DFT results

| formula | symmetry | case | functional | work function [eV] |
|---|---|---|---|---|
| AcPd2Si2 | I4/mmm | (103) surface | r2SCAN | 3.47 |
| (101)-oriented Ca3 Si4 surface | Immm | - | r2SCAN | 3.43 |
| (001)-oriented Ge1 Se1 Ti1 surface | P4/nmm | - | r2SCAN | 5.14 |
| (010)-oriented Ge1 Pb2 Pd2 surface | Cmc2_1 | - | r2SCAN+rVV10 | 4.26 |